{"compound": "SiC", "space_group": "P63mc, #186", "system": "Cl on C's site at the Si core of the basal 90° Shockley partial, 4H polytype, Burgers vector 1/3⟨1-100⟩, line along ⟨11-20⟩, glide plane (0001), core structure: glide set, with the single-period reconstruction, one defect per 12.3 Å of line", "method": "HSE06 on r²SCAN geometries", "remark": "not checked against measurements; an electronic state is unsure", "Fermi level above the bulk VBM at which the defect in the bulk changes between charge states 0 and -1 [eV]": 2.86}
{"compound": "GaAs", "space_group": "F-43m", "system": "interstitial Ni at the Ga core of the Frank partial of vacancy type, Burgers vector 1/3⟨111⟩, line along ⟨110⟩, fault plane (111), lowest core structure found, one defect per 16.0 Å of line", "method": "r²SCAN", "remark": "not checked against measurements; includes the potential of a charged line, which depends on the cell", "ε(+2/+1) − E_VBM,bulk at the core [eV]": 0.14, "ε(+1/0) − E_VBM,bulk at the core [eV]": 0.32}
{"compound": "AlSb", "space_group": "F-43m", "system": "O on Sb's site at the Sb core of the 90° Shockley partial, Burgers vector 1/6⟨112⟩, line along ⟨110⟩, glide plane (111), core structure: glide set, with the double-period reconstruction, one defect per 17.5 Å of line", "method": "r²SCAN", "remark": "not checked against measurements", "Fermi level above the bulk VBM at which the defect in the bulk changes between charge states +1 and -1 [eV]": 0.53}
{"compound": "Si", "space_group": "Fd-3m, #227", "system": "Cd on Si's site at the 90° Shockley partial, Burgers vector 1/6⟨112⟩, line along ⟨110⟩, glide plane (111), core structure: glide set, with the single-period reconstruction, one defect per 15.4 Å of line", "method": "r²SCAN", "remark": "not checked against measurements", "Fermi level above the bulk VBM at which the defect in the bulk changes between charge states +1 and 0 [eV]": 0.07, "Fermi level above the bulk VBM at which the defect in the bulk changes between charge states 0 and -1 [eV]": 0.30, "Fermi level above the bulk VBM at which the defect in the bulk changes between charge states -1 and -2 [eV]": 0.63}